| Formula | Space group | Functional | Effective mass of electrons [m₀] |
|---|---|---|---|
| Ag2AlGaSe4 | I-4 | r2SCAN meta-GGA | 0.13 |